Simulation summary

We ran HSE on CaIn2O4 (calcium indium oxide) (Cmcm, orthorhombic) (biaxially strained by +1.5% in the (100) plane, cell otherwise fixed) and found that its calculated band gap is 3.04 eV. As measured, unstrained CaIn2O4 (Pnma) has a band gap of 3.2 eV (powder, approximate, RuO2-loaded photocatalyst).

We ran HSE on Ge3S5Se (R3, rhombohedral) and found that its calculated band gap is 1.24 eV.

We ran HSE on In2BiSe (R-3m, rhombohedral) (same cell size and shape as In2BiTe) and found that its calculated band gap is 0.00 eV.

We ran GAM on MgCrO4 (magnesium chromate(VI)) (P2_1/c, monoclinic) (same cell size and shape as MgMoO4) and found that its calculated band gap is 2.52 eV.

When YAlN2 (P3m1) (-1.5% biaxial strain in the (10-10) plane) is calculated with r²SCAN, the calculated band gap is 2.29 eV.

We ran SCAN+rVV10 on ordered TlGaSe1.5Te0.5 (R3m, rhombohedral) and found that its calculated band gap is 0.22 eV.

We ran HSEsol on ordered Sn0.125Ge0.25Si0.625 (R3m, rhombohedral) and found that its calculated band gap is 0.54 eV.

When Cd3ZnS3Se (Pm) is calculated with CAM-B3LYP+SOC, the calculated band gap is 4.52 eV.

When CuSn3O4 (Pmm2, orthorhombic) is calculated with rVV10, the calculated band gap is 0.00 eV.

We ran HSE12 on V2MoO8 (Cmm2, orthorhombic) (biaxially strained by +2% in the (001) plane, cell otherwise fixed) and found that its calculated band gap is 2.56 eV.

We ran r²SCAN on ScNbB2 (Amm2, orthorhombic) and found that its calculated band gap is 0.00 eV.

When ScAuCu (Cmcm, orthorhombic) (same cell size and shape as ScNiCu) is calculated with HSE03, the calculated band gap is 0.00 eV.